Task: estimate the HSE06@PBE result for a sheet of MoWTe4.
Answer: calculated smallest direct gap 1.698 eV